harmonic transition-state theory on rev-vdW-DF2 gives the reaction CH3* → CH2* + H* on Hf/N-terminated HfN(100) (remark: this method missed its lab check on barriers; the program warned about an electronic state) a log10 of the forward rate constant in s⁻¹ (200 °C) of -3.0, a log10 of the forward rate constant in s⁻¹ (300 °C) of -0.3, a log10 of the forward rate constant in s⁻¹ (400 °C) of 1.5 and a log10 of the backward rate constant in s⁻¹ (300 °C, per site at unit coverages) of 6.2.

r2SCAN-D4//ωB97X-D3(BJ) gives the gas-phase addition MoO2I2 + Si2H6 → MoO(SiH3O)(SiH3)I2 (remark: not checked against measurements) a reaction enthalpy at 298 K of -48.7 kJ/mol.

B2GP-PLYP-D3(BJ)//ωB97X-D3(BJ) gives the gas-phase dissociative ionization e⁻ + Hf(NMe2)3(OH) → Hf(NMe2)2(OH) + NMe2⁺ + 2 e⁻ (remark: not checked against measurements; a ground state's spin is unsure; the ion is taken intact, though it has a lower isomer) a thermochemical threshold energy at 0 K of 12.98 eV.

r2SCAN+rVV10//rev-vdW-DF2 predicts that *CH₃OH + *Cl → *CH₃O + *HCl on Mo(110) (remark: not checked against measurements) has a reaction energy (each species adsorbed separately) of 0.99 eV.